DFT results

r²SCAN+rVV10 run on tetragonal InSb₂Te in P4/mmm finished: rigidity modulus = 25 GPa, elastic modulus = 66 GPa
r²SCAN+rVV10 run on orthorhombic Bi₂CdCa₂ in Cmc2₁ (remark: without spin-orbit coupling) finished: theoretical VBM–CBM gap = 0.32 eV
r2SCAN run on orthorhombic AgCo₂La₂ in Cmmm finished: largest site-resolved magnetic moment = 1.54 μB, net magnetization = 0.00 T, Fermi-level spin polarization magnitude = 0.00 %, energy by which FM order is favored over the best competing order = -29 meV per magnetic atom
r2SCAN run on Sc5Pd3 in P4/mmm, (001) surface finished: surface energy σ = 1.22 J/m²
r2SCAN run on hexagonal Hf₃SrN₄ in P6₃/mmc, neutral vacant N site, N-rich finished: formation energy E_f = 3.73 eV
r2SCAN run on orthorhombic BeCsAsO₄ in Pna2₁ finished: rigidity modulus = 31 GPa, elastic modulus = 79 GPa
r²SCAN, against HSE06's band edges run on monoclinic ZnH₂C₄O₄ in C2/c, Co atom occupying a C lattice site finished: defect donor level below the conduction band edge = 1.87 eV, distance of the deepest charge transition level from the closer band edge = 1.87 eV, defect emission peak energy = 2.12 eV, classical capture barrier = 1.61 eV
r2SCAN run on orthorhombic Pd₃FeLi₂ in Cmmm finished: density = 8.08 g/cm3, E_hull (compound itself excluded from the hull) = -1 meV atom⁻¹, cohesive energy per atom = 3.69 eV per atom, DOS at E_F = 0.30 per eV per atom
r2SCAN run on ScNbO4 in C2/c finished: net spin moment = 0.00 μB per atom
r2SCAN run on monoclinic MoLaO₄ in C2/c finished: volume = 13.8 A^3/atom
r2SCAN run on rhombohedral MoHf₃C₄ in R3̄m finished: formation energy per atom = -0.80 eV per atom
r²SCAN+rVV10 run on tetragonal RuSrP in P4/nmm finished: density = 5.06 g/cm3, E_hull (compound itself excluded from the hull) = 25 meV atom⁻¹, cohesive energy per atom = 5.00 eV per atom, DOS at E_F = 0.57 per eV per atom
r2SCAN run on orthorhombic BiNb₅ in Cmmm finished: energy cost of the most favourable interchange of two atoms of different species = 0.49 eV
r2SCAN run on Ba2Ni2Hg in Cmmm finished: compression modulus = 25 GPa
r2SCAN run on CaHfN2 in R-3m, no spin finished: formation energy per atom = -1.82 eV per atom
HSE06 run on tetragonal Be₂La₂GeO₇ in P4̄2₁m finished: theoretical min. direct gap = 5.94 eV, theoretical band gap with SOC = 5.93 eV